At the r2SCAN + spin-orbit coupling level, electron carriers in C$_6$H$_2$KN$_3$O$_7$ (space group P2$_1$/m) (remark: The electrons are so heavy that they may hop rather than move in bands, which the calculation assumes) shows a Seebeck coefficient at 300 K (doping 1e+18 per cm³) of -742 μV/K, a Seebeck coefficient at 300 K (doping 1e+19 per cm³) of -544 μV/K, a Seebeck coefficient at 300 K (doping 1e+20 per cm³) of -346 μV/K and a Seebeck coefficient at 300 K (doping 1e+21 per cm³) of -154 μV/K.

At the r2SCAN + spin-orbit coupling level, electron carriers in MoCaSr$_2$O$_6$ (space group P2$_1$/c) shows a Seebeck coefficient at 300 K (doping 1e+18 per cm³) of -600 μV/K, a Seebeck coefficient at 300 K (doping 1e+19 per cm³) of -405 μV/K, a Seebeck coefficient at 300 K (doping 1e+20 per cm³) of -225 μV/K and a Seebeck coefficient at 300 K (doping 1e+21 per cm³) of -85 μV/K.

At the HSE06 + spin-orbit coupling level, holes in brookite TiO2 (space group Pbca) shows a Seebeck coefficient at 300 K (doping 1e+18 per cm³) of 561 μV/K, a Seebeck coefficient at 300 K (doping 1e+19 per cm³) of 365 μV/K, a Seebeck coefficient at 300 K (doping 1e+20 per cm³) of 189 μV/K and a Seebeck coefficient at 300 K (doping 1e+21 per cm³) of 118 μV/K.

At the HSE06 + spin-orbit coupling level, electron carriers in NiSi$_{64}$ (space group P-43m) shows a Seebeck coefficient at 300 K (doping 1e+18 per cm³) of -435 μV/K, a Seebeck coefficient at 300 K (doping 1e+19 per cm³) of -258 μV/K, a Seebeck coefficient at 300 K (doping 1e+20 per cm³) of -107 μV/K and a Seebeck coefficient at 300 K (doping 1e+21 per cm³) of -40 μV/K.

According to r2SCAN + spin-orbit coupling, mobile holes (h⁺) in WMgSr$_2$O$_6$ (space group I4/m) has a Seebeck coefficient at 300 K (doping 1e+18 per cm³) of 743 μV/K, a Seebeck coefficient at 300 K (doping 1e+19 per cm³) of 545 μV/K, a Seebeck coefficient at 300 K (doping 1e+20 per cm³) of 347 μV/K and a Seebeck coefficient at 300 K (doping 1e+21 per cm³) of 156 μV/K.

According to HSE06 + spin-orbit coupling, electron carriers in half-Heusler SnPdHf has a Seebeck coefficient at 300 K (doping 1e+18 per cm³) of -520 μV/K, a Seebeck coefficient at 300 K (doping 1e+19 per cm³) of -324 μV/K, a Seebeck coefficient at 300 K (doping 1e+20 per cm³) of -144 μV/K and a Seebeck coefficient at 300 K (doping 1e+21 per cm³) of -38 μV/K.

At the r2SCAN + spin-orbit coupling level, electron carriers in CsCl-type RuTi (remark: The undoped crystal's own electrons and holes change the coefficient by 10 μV/K or more up to 10²¹ per cm³ at 300 K, up to 10²¹ at 600 K and up to 10²¹ at 900 K, and the second set's often at heavier doping and lower temperature too. Those values, of which some even have their sign reversed, hang on the overlap, and on giving electrons and holes the same relaxation time. HSE06 gives these bands no gap) shows a Seebeck coefficient at 300 K (doping 1e+18 per cm³) of 3 μV/K, a Seebeck coefficient at 300 K (doping 1e+19 per cm³) of 3 μV/K, a Seebeck coefficient at 300 K (doping 1e+20 per cm³) of 3 μV/K and a Seebeck coefficient at 300 K (doping 1e+21 per cm³) of 3 μV/K.

According to HSE06 + spin-orbit coupling, mobile holes (h⁺) in Y$_2$Se$_3$ (space group C2/m) has a Seebeck coefficient at 300 K (doping 1e+18 per cm³) of 458 μV/K, a Seebeck coefficient at 300 K (doping 1e+19 per cm³) of 269 μV/K, a Seebeck coefficient at 300 K (doping 1e+20 per cm³) of 115 μV/K and a Seebeck coefficient at 300 K (doping 1e+21 per cm³) of 33 μV/K.